{"compound": "the reaction Ru(C6H6)(chd)(g) + 31/2 O2(g) → Ru(s) + 12 CO2(g) + 7 H2O(g)", "system": "chd: 1,3-cyclohexadiene", "method": "RPBE//rev-vdW-DF2", "remark": "this method missed its lab check, putting depositions too far uphill", "ZPE-uncorrected reaction energy (electronic energies only) [eV]": -64.29, "ΔrG at 200 °C, pi = 1 bar for every gas [eV]": -65.37, "ΔrG at 300 °C, pi = 1 bar for every gas [eV]": -65.68, "ΔrG at 400 °C, pi = 1 bar for every gas [eV]": -66.00}
{"compound": "reaction 1/3 [MoF5]3(g) + 5 HCOOH(g) → Mo(s) + 5 CO2(g) + 5/2 H2(g) + 5 HF(g)", "method": "rev-vdW-DF2", "remark": "this method missed its lab check, putting depositions too far uphill", "ZPE-uncorrected reaction energy (electronic energies only) [eV]": 1.44, "ΔrG at 200 °C, pi = 1 bar for every gas [eV]": -3.43, "ΔrG at 300 °C, pi = 1 bar for every gas [eV]": -4.30, "ΔrG at 400 °C, pi = 1 bar for every gas [eV]": -5.19}